DFT results

DFT-r2SCAN run on TiNi2Al (Fm-3m) finished: near-Fermi-level density of states (DOS, window half-width ≈ 0.2 eV) = 0.815 states/eV per atom, mean carrier speed at the Fermi energy = 3.240 10⁵ m/s
DFT-PBE run on LiPbN (P42/mmc), at 3 GPa finished: near-Fermi-level density of states (DOS, window half-width ≈ 0.2 eV) = 0.245 states/eV per atom
DFT-PBE run on NaLiNbO2 (sodium lithium niobium oxide) (P3m1), pressure: 7.5 GPa finished: near-Fermi-level density of states (DOS, window half-width ≈ 0.2 eV) = 0.332 states/eV per atom
TPSS run on PbZr3C2Ge2 (Cmm2) finished: near-Fermi-level density of states (DOS, window half-width ≈ 0.2 eV) = 0.549 states/eV per atom
DFT-PBE run on Ca-Cd-Sn compound CaCdSn2 (Amm2) finished: near-Fermi-level density of states (DOS, window half-width ≈ 0.2 eV) = 0.391 states/eV per atom, mean carrier speed at the Fermi energy = 6.859 10⁵ m/s
optB88-vdW run on CdI2-type PdTe2, sheared by +3.38% between the [1-100] and [0001] axes finished: near-Fermi-level density of states (DOS, window half-width ≈ 0.2 eV) = 0.526 states/eV per atom, strain energy = -0.001 meV per atom, τ = 0.370 GPa
PW91 run on SnSi6C3 (Cm), +5.4% shear strain between [100] and [010] finished: near-Fermi-level density of states (DOS, window half-width ≈ 0.2 eV) = 0.219 states/eV per atom
optB88-vdW run on TaCu (C2/m), +2% biaxial strain in the (010) plane, other dimensions held finished: near-Fermi-level density of states (DOS, window half-width ≈ 0.2 eV) = 0.705 states/eV per atom, strain energy = 14.39 meV per atom, mean in-plane normal stress in the tension-positive convention = 7.108 GPa
DFT-PBE run on AlSb (aluminum antimonide) (R-3m) finished: near-Fermi-level density of states (DOS, window half-width ≈ 0.2 eV) = 0.548 states/eV per atom, mean carrier speed at the Fermi energy = 12.92 10⁵ m/s
WC run on Na-Cu compound NaCu2 (Fd-3m), in the unit cell of NaAg2 finished: near-Fermi-level density of states (DOS, window half-width ≈ 0.2 eV) = 0.354 states/eV per atom
PBE+D3(BJ) run on TaMoSe4 (tantalum molybdenum selenide) (Cm), (100) in-plane biaxial strain of +2% finished: near-Fermi-level density of states (DOS, window half-width ≈ 0.2 eV) = 0.516 states/eV per atom, strain energy = 9.927 meV per atom, mean in-plane normal stress in the tension-positive convention = 3.879 GPa
WC run on Al-W compound AlW (Cmmm) finished: near-Fermi-level density of states (DOS, window half-width ≈ 0.2 eV) = 0.469 states/eV per atom, mean carrier speed at the Fermi energy = 7.254 10⁵ m/s
DFT-PBEsol run on Zr4C3N (R-3m), -2.25% biaxial strain in the (0001) plane, other dimensions held finished: near-Fermi-level density of states (DOS, window half-width ≈ 0.2 eV) = 0.180 states/eV per atom, strain energy = 25.50 meV per atom, mean in-plane normal stress in the tension-positive convention = -14.89 GPa
DFT-PBE run on Nb finished: near-Fermi-level density of states (DOS, window half-width ≈ 0.2 eV) = 1.536 states/eV per atom, mean carrier speed at the Fermi energy = 5.533 10⁵ m/s
DFT-r2SCAN run on W-Mo compound W3Mo5 (C2), (001) in-plane biaxial strain of +1.2% finished: near-Fermi-level density of states (DOS, window half-width ≈ 0.2 eV) = 0.516 states/eV per atom, mean in-plane normal stress in the tension-positive convention = 5.501 GPa
DFT-r2SCAN run on WO2Cl (P4/mmm), (001) in-plane biaxial strain of +1.6% (remark: doubtful) finished: near-Fermi-level density of states (DOS, window half-width ≈ 0.2 eV) = 0.314 states/eV per atom
DFT-r2SCAN run on CuIn2GeO6 (P-6m2), (0001) in-plane biaxial strain of +1.2% finished: near-Fermi-level density of states (DOS, window half-width ≈ 0.2 eV) = 0.075 states/eV per atom, spin polarisation of the electronic states near the Fermi level = -51.35 %, largest local spin magnetic moment μ_spin = 0.714 Bohr magnetons, strain energy = 2.079 meV per atom, mean in-plane normal stress in the tension-positive convention = 2.495 GPa
DFT-r2SCAN run on SrPd2As2 (I4/mmm), at 8 GPa finished: near-Fermi-level density of states (DOS, window half-width ≈ 0.2 eV) = 0.347 states/eV per atom
DFT (LDA) run on AgBiPCl (Pm), pressure: 1.5 GPa (remark: doubtful) finished: near-Fermi-level density of states (DOS, window half-width ≈ 0.2 eV) = 0.194 states/eV per atom
DFT-PBEsol run on Ru-Ni-Cu-Al compound Ru3NiCuAl3 (Amm2), (001) in-plane biaxial strain of +1% finished: near-Fermi-level density of states (DOS, window half-width ≈ 0.2 eV) = 0.951 states/eV per atom, strain energy = 3.178 meV per atom, mean in-plane normal stress in the tension-positive convention = 3.856 GPa
PBE+D3(BJ) run on TiSn2Se6 (titanium tin selenide) (R-3), (0001) in-plane biaxial strain of -1% finished: near-Fermi-level density of states (DOS, window half-width ≈ 0.2 eV) = 0.410 states/eV per atom, strain energy = 1.343 meV per atom, mean in-plane normal stress in the tension-positive convention = -0.978 GPa
DFT-PBE run on In5PAs2Sb2 (R3m), +3% (0001) biaxial strain, out-of-plane dimension fixed (remark: doubtful) finished: near-Fermi-level density of states (DOS, window half-width ≈ 0.2 eV) = 0.055 states/eV per atom
DFT-PBE run on MoReS4 (molybdenum rhenium sulfide), free-standing 2D crystal, uniaxial strain of -0.5% parallel to the shortest primitive vector finished: near-Fermi-level density of states (DOS, window half-width ≈ 0.2 eV) = 0.477 states/eV per atom
DFT-PBE run on NbSe2, sheet, +3.6% biaxial strain in its plane finished: near-Fermi-level density of states (DOS, window half-width ≈ 0.2 eV) = 1.005 states/eV per atom, strain energy = 29.88 meV per atom, mean in-plane 2D stress (positive = tensile) = 3.681 N/m
WC run on Sc2Bi2As3I3 (C2/m) finished: near-Fermi-level density of states (DOS, window half-width ≈ 0.2 eV) = 0.175 states/eV per atom
DFT-r2SCAN run on Ta2NbSi6 (C222), +3% biaxial strain in the (001) plane finished: near-Fermi-level density of states (DOS, window half-width ≈ 0.2 eV) = 0.320 states/eV per atom, strain energy = 31.80 meV per atom, mean in-plane normal stress in the tension-positive convention = 11.04 GPa
DFT-PBEsol run on InGaSTe2, free-standing 2D crystal, in the unit cell of InSbSTe2 finished: near-Fermi-level density of states (DOS, window half-width ≈ 0.2 eV) = 0.430 states/eV per atom
rSCAN run on Ta2WGe6 (tantalum tungsten germanide) (C222), [100] axis strained by -4.5%, remaining dimensions unchanged finished: near-Fermi-level density of states (DOS, window half-width ≈ 0.2 eV) = 0.272 states/eV per atom
revPBE run on WTe2 (tungsten telluride), free-standing 2D crystal finished: near-Fermi-level density of states (DOS, window half-width ≈ 0.2 eV) = 0.150 states/eV per atom
DFT-r2SCAN run on LaNdCuO4 (I4mm) (remark: doubtful) finished: near-Fermi-level density of states (DOS, window half-width ≈ 0.2 eV) = 0.726 states/eV per atom
DFT (LDA) run on Mg-Ni compound Mg4Ni3 (C2/m), -4.5% (001) biaxial strain, out-of-plane dimension fixed finished: near-Fermi-level density of states (DOS, window half-width ≈ 0.2 eV) = 0.566 states/eV per atom
DFT-PBEsol run on Mn2PF (R-3m) (remark: not the ground state) finished: near-Fermi-level density of states (DOS, window half-width ≈ 0.2 eV) = 0.697 states/eV per atom, mean carrier speed at the Fermi energy = 3.074 10⁵ m/s, spin polarisation of the electronic states near the Fermi level = -29.99 %, largest local spin magnetic moment μ_spin = 3.417 Bohr magnetons